The band of the in-plane vibration of H bonded to three Ru (the lower in wavenumber of 2 such; one mode per cell) at the reacting site after the step MeOH → OMe* + H* (MeOH dissociates at a bond to H) on Ru(0001) with 0.25 ML of O in hcp hollows, (2×2) (1.0 nm² cell) was studied in DFT-PBEsol (remark: such values missed their lab check in r2SCAN+rVV10; the product may have lower forms), where its harmonic frequency equals 756 cm⁻¹.
An O atom (of a hydroxyl; neighbours Zn at 2.03 Å (which has 4 O), Zn at 2.12 Å (5 O), In at 2.14 Å (5 O); H at 0.995 Å; 1.0 Å from the defect) at interstitial H (charge +1; as a hydroxyl; nearest metals Zn at 2.4 Å, Zn at 2.4 Å, Zn at 2.4 Å, Zn at 2.6 Å and In at 2.7 Å) in amorphous multicomponent oxide with In, Ga and Zn cations in a mole ratio of 1:1:4 (1 eV broadening, energy scale calibrated to ZnO's measured peak) was studied in r2SCAN with a full core hole (remark: such values missed their lab check; a learned potential made the glass; includes a lasting rearrangement of the glass), where its onset energy of the oxygen K-edge NEXAFS spectrum at the 0.25 Mb level equals 533.24 eV, its centroid energy of the O K-edge absorption spectrum between 528 and 548 eV equals 539.82 eV, its O K-edge XAS peak position (1st of 3 peaks) equals 536.8 eV, its energy position of oxygen K-edge XANES peak 2 of 3 equals 540.7 eV and its hν at O K-edge XAS peak 3 of 3 equals 545.5 eV.
The reaction O-H* + TiI4 → O-TiI3* + HI (first ligand exchange) on hydroxylated monoclinic-phase HfO₂(1̄11) at 2.3 terminal plus 2.3 bridging OH per nm² (1.31 nm² cell) was studied in transition-state theory on HSE06-D3(BJ)//r2SCAN+rVV10 (remark: r2SCAN+rVV10 missed its lab check on barriers; a lower path may exist), where its log10 of the rate constant of crossing the barrier from an intermediate in s⁻¹, 100 °C equals 0.8, its log10 of the rate constant of crossing the barrier from an intermediate in s⁻¹, 200 °C equals 3.4, its log10 of the rate constant of crossing the barrier from an intermediate in s⁻¹, 300 °C equals 5.1 and its log10 of the rate constant of crossing the barrier from an intermediate in s⁻¹, 400 °C equals 6.3.
A surface Ti atom (bonded to 4 O, and to 2 F of the adsorbate; 1.2 Å below the adsorbate-free surface's top heavy atom; Ti-O 1.82 to 2.00 Å, Ti-adsorbate F 1.87 to 2.13 Å) beside reacted MoF6 (split into F4MoO (with O from the slab, on O and Ti) and 2 × F (on Ti)) on clean rutile TiO₂(110) surface (coverage 0.87 per nm²) was studied in r2SCAN ΔSCF on r2SCAN+rVV10 geometries (remark: its lab check passed, but had no case like this; other products may be lower; less sure, as electrons probably drifted into a level that the hole pulls down; less sure for a transition metal in a compound), where its ΔEB(Ti 2p3/2) relative to the substrate line equals 0.50 eV and its final-state contribution to the Ti 2p3/2 core-level shift relative to the substrate peak equals 0.16 eV.